ωB97X-D3(BJ) predicts that gaseous HfF2Cl (name: chlorodifluorohafnium) has a zero-point energy of 0.123 eV.
ωB97X-D3(BJ) predicts that gaseous InMe(OSiMe3)⁺ (singlet, cation of: methyl(trimethylsiloxo)indium) has a zero-point energy of 4.137 eV.
ωB97X-D3(BJ) predicts that gaseous Nb(NtBu)Br2⁻ (triplet, anion of: dibromo(tert-butylimido)niobium) has a zero-point energy of 3.471 eV.
ωB97X-D3(BJ) gives gaseous CrO2(NH2)2⁻ (doublet, anion of: diamidodioxochromium) a zero-point energy of 1.550 eV.
ωB97X-D3(BJ) gives gaseous TaH2F3 (name: trifluorodihydridotantalum) a zero-point energy of 0.589 eV, a lowest harmonic wavenumber of 136 cm-1 and a highest harmonic wavenumber of 1981 cm-1.
ωB97X-D3(BJ) gives gaseous Ti(OMe) (name: methoxotitanium) (remark: a ground state's spin is unsure) a zero-point energy of 1.107 eV, a lowest harmonic wavenumber of 21 cm-1 and a highest harmonic wavenumber of 3070 cm-1.
ωB97X-D3(BJ) gives gaseous Zn(CF3)2⁺ (doublet, cation of: bis(trifluoromethyl)zinc) a zero-point energy of 0.718 eV.
ωB97X-D3(BJ) gives gaseous Ge(vinyl)⁻ (triplet, anion of: vinylgermanium) a zero-point energy of 1.091 eV, a lowest harmonic wavenumber of 250 cm-1 and a highest harmonic wavenumber of 3158 cm-1.
ωB97X-D3(BJ) gives gaseous GaCpCl2⁺ (doublet, rearranged, cation of: dichloro(cyclopentadienyl)gallium) a zero-point energy of 2.337 eV.
ωB97X-D3(BJ) gives gaseous MoO2Br⁻ (triplet, anion of: bromodioxomolybdenum) (remark: a ground state's spin is unsure) a zero-point energy of 0.166 eV.
ωB97X-D3(BJ) gives gaseous TaCl4(OEt)⁻ (doublet, anion of: tetrachloro(ethoxo)tantalum) a zero-point energy of 2.049 eV.
ωB97X-D3(BJ) predicts that gaseous MgEt(NH2)⁺ (doublet, cation of: amido(ethyl)magnesium) has a zero-point energy of 2.339 eV.
ωB97X-D3(BJ) gives gaseous BaI (name: barium monoiodide) (remark: the neutral has a lower form) a zero-point energy of 0.012 eV and a harmonic wavenumber of 194 cm-1.
ωB97X-D3(BJ) predicts that gaseous SiH2Cl2⁻ (doublet, anion of: dichlorosilane (DCS)) has a zero-point energy of 0.492 eV, a lowest harmonic wavenumber of 156 cm-1 and a highest harmonic wavenumber of 2188 cm-1.
ωB97X-D3(BJ) predicts that gaseous ZnMe2(thf) (name: dimethyl(tetrahydrofuran)zinc) has a zero-point energy of 5.192 eV.
ωB97X-D3(BJ) gives gaseous Fe(C2Me2)(CO)3⁻ (doublet, anion of: (2-butyne)tricarbonyliron) a zero-point energy of 3.007 eV.